Computed values

r2SCAN+rVV10 run on free-standing (011)-oriented film of polar orthorhombic HfO2 (Pmn21, 5 cation layers thick), indexed on a 3.4 × 5.1 × 3.8 Å cell, with 4 H2O taken up on each face per 43 Å² cell, faces named by its polarization as cut (remark: this method missed its lab check; the film left that phase as it relaxed, and what it became depends on the search; rough, as the bare film leaves this phase) finished: adsorption energy per H2O relative to the bare film (negative if favorable) = -1.264 eV
LDA on r2SCAN+rVV10 geometries run on unsupported (001) nanosheet comprising 6 cationic layers of orthorhombic Pca21-ZrO2, [001] polar axis, fluorine replacing oxygen 2 for 1, 2 O replaced per 27 Å² on each face, face polarity from the unrelaxed cut (remark: not checked against measurements; the film left that phase as it relaxed, and what it became depends on the search; rough, as the bare film leaves this phase) finished: reaction energy ΔE_r of the pristine film with HF, releasing H2O, per O replaced by 2 F (negative if favourable) = -2.920 eV
LDA on r2SCAN+rVV10 geometries run on unsupported (011) nanosheet comprising 8 cationic layers of orthorhombic Pca21-Hf0.5Zr0.5O2, P along c, Hf and Zr ordered on alternate planes, F substituted for 2 O per 37 Å² on each face, 2 F per O removed (remark: not checked against measurements; includes the effect of the field from its faces' net charge; rough, as the bare film leaves this phase) finished: reaction energy ΔE_r of the pristine film with HF, releasing H2O, per O replaced by 2 F (negative if favourable) = -2.035 eV